First-principles data

1. Ge(100)-(2×1) with one OH and one H coadsorbed on each dimer in a non-alternating arrangement along the row, surface Ge atom (bonded to H and 2 Ge, and to O of the adsorbate; 1.5 Å below the adsorbate-free surface's top heavy atom) beside reacted N2O (split into N2 (with no bond to the surface) and O (on Ge)), adsorbate coverage of 0.78 per nm²: HSE06 ΔSCF on r2SCAN+rVV10 geometries (remark: a 3p hole stands in for the 3d one; other products may be lower) Ge 3d5/2 core ionization energy (relative to the vacuum level of the surface with no adsorbate, calibrated using one experimental peak) 34.62 eV, ΔBE(Ge 3d5/2) vs. the substrate peak 0.67 eV